Calculations on orthorhombic PtRh2V (space group Amm2) with r²SCAN yield a DOS at the Fermi level (SOC included) of 0.75 per eV per atom and a cohesive energy with SOC of 5.53 eV per atom. With r2SCAN+rVV10, we obtain for monoclinic La4PSiTe2 (space group P2/m) a phosphorus 3p band centre (filled states only, Fermi level at zero) of -2.48 eV, a Te 5s orbital occupancy per atom of 1.6, a tellurium 5s band centre (filled states only, Fermi level at zero) of -11.69 eV, a Te 5p orbital occupancy per atom of 4.4 and a tellurium 5p band centre (filled states only, Fermi level at zero) of -3.42 eV.